Calculated properties

A K dopant on a C site (K_{C}) in 4H-SiC (4H structure, defect on C_h with net charge +1 and 2 unpaired electrons, carrier scattering not included, 1e20 defects per cm³, mean over crystal directions) was studied in r²SCAN + T-matrix and Boltzmann transport (remark: this method missed its lab check on dopants that give free carriers; leaves out scattering by the defect's spin or reorientation), where its lattice thermal conductivity at 300 K (with only the defect's mass change) equals 303 W/(m K).